Computed values

r²SCAN gives Zr substituting for Sc in SrScSb in I4/mmm (1 in 10) a length of lattice vector a of 4.642 Å, a c-axis length of 16.87 Å, a ⟨dNN⟩ (dopant site, 8-fold coordination) of 3.130 Å and a ΔV_atom/V_atom of -0.191 %.
r2SCAN+D3(BJ) predicts that a Bi-for-Se substitution (site 1 of 3) in Hf2Ti2S5Se3 in No. 6 (sublattice concentration 1/6) has a length of lattice vector a of 6.179 Å, a unit-cell edge length b of 3.546 Å, a c-axis length of 12.19 Å, a ⟨dNN⟩ (dopant site, 3-fold coordination) of 3.023 Å and a ΔV_atom/V_atom of 1.929 %.
r²SCAN gives a Te-for-S substitution in zinc-blende ZnS (sublattice concentration 1/16) a length of lattice vector a of 5.434 Å, a ⟨dNN⟩ (dopant site, 4-fold coordination) of 2.566 Å and a ΔV_atom/V_atom of 2.523 %.
r²SCAN predicts that a Li-for-Zn substitution in Ca3Cu2Zn2Sb4 in No. 164 (sublattice concentration 1/6) has a length of lattice vector a of 4.434 Å, a c-axis length of 15.68 Å, a ⟨dNN⟩ (dopant site, 4-fold coordination) of 2.738 Å and a ΔV_atom/V_atom of -0.172 %.
PBEsol predicts that a Se-for-O substitution (site 2 of 2) in AuPO4 in No. 15 (4.17% Se substitution) has a length of lattice vector a of 7.514 Å, a unit-cell edge length b of 6.468 Å, a c-axis length of 7.630 Å, an average distance from the impurity site to its closest neighbour of 2.198 Å and a ΔV_atom/V_atom of 5.148 %.
r²SCAN predicts that Mo substituting for V in Ag3VTe4 in Pmn21 (1 in 4) has a length of lattice vector a of 8.754 Å, a unit-cell edge length b of 7.631 Å, a c-axis length of 7.422 Å, a ⟨dNN⟩ (dopant site, 4-fold coordination) of 2.555 Å and a ΔV_atom/V_atom of 0.773 %.
r²SCAN predicts that a La-for-Ba substitution (10-fold site) in BaBS3 in No. 1 (sublattice concentration 1/6) has a length of lattice vector a of 4.365 Å, a unit-cell edge length b of 6.697 Å, a c-axis length of 9.275 Å, a ⟨dNN⟩ (dopant site, 10-fold coordination) of 3.090 Å and a ΔV_atom/V_atom of -3.822 %.
r²SCAN gives In3P2As in No. 6 a length of lattice vector a of 7.314 Å, a unit-cell edge length b of 4.225 Å, a c-axis length of 10.34 Å and a β angle of the conventional unit cell of 90.04 °.